Simulation summary

rhombohedral Sc<sub>2</sub>SbSe (R-3m)
functional: DFT-r2SCAN
G-modulus: 47.4 GPa
elastic modulus: 118 GPa
transverse contraction ratio: 0.24
ρ: 5.28 g/cm3
bulk modulus −V(∂P/∂V): 76.4 GPa
universal anisotropic index: 0.77

tetragonal YCu<sub>2</sub>GaSi (I4mm)
functional: DFT-r2SCAN
G-modulus: 61.2 GPa
elastic modulus: 156 GPa
transverse contraction ratio: 0.27
ρ: 6.43 g/cm3
bulk modulus −V(∂P/∂V): 114 GPa
universal anisotropic index: 0.21

LaCoPdAs2 (P4/nmm)
functional: DFT-r2SCAN
G-modulus: 61.0 GPa
elastic modulus: 158 GPa
transverse contraction ratio: 0.29
ρ: 8.44 g/cm3
bulk modulus −V(∂P/∂V): 128 GPa
universal anisotropic index: 0.15

monoclinic C<sub>3</sub>H<sub>10</sub>N<sub>9</sub>NaO<sub>5</sub> (Pc)
functional: r²SCAN+rVV10
G-modulus: 11.2 GPa
elastic modulus: 29.5 GPa
transverse contraction ratio: 0.32
ρ: 1.79 g/cm3
bulk modulus −V(∂P/∂V): 22.9 GPa
universal anisotropic index: 2.7

cubic ScRhSb (F-43m)
functional: DFT-r2SCAN
G-modulus: 48.3 GPa
elastic modulus: 128 GPa
transverse contraction ratio: 0.33
ρ: 7.21 g/cm3
bulk modulus −V(∂P/∂V): 123 GPa
universal anisotropic index: 0.05

triclinic C<sub>18</sub>H<sub>18</sub>CoN<sub>4</sub>O<sub>6</sub> (P-1)
functional: r²SCAN+rVV10
G-modulus: 7.9 GPa
elastic modulus: 21.1 GPa
transverse contraction ratio: 0.34
ρ: 1.69 g/cm3
bulk modulus −V(∂P/∂V): 19.3 GPa
universal anisotropic index: 5.3

monoclinic Y<sub>2</sub>Mg<sub>3</sub>Cu<sub>2</sub> (C2/m)
functional: DFT-r2SCAN
G-modulus: 20.5 GPa
elastic modulus: 54.9 GPa
transverse contraction ratio: 0.34
ρ: 4.10 g/cm3
bulk modulus −V(∂P/∂V): 55.0 GPa
universal anisotropic index: 3.0

chalcopyrite-ordered InGaAs<sub>2</sub>
functional: r²SCAN+rVV10
G-modulus: 36.8 GPa
elastic modulus: 93.3 GPa
transverse contraction ratio: 0.27
ρ: 5.52 g/cm3
bulk modulus −V(∂P/∂V): 66.9 GPa
universal anisotropic index: 0.56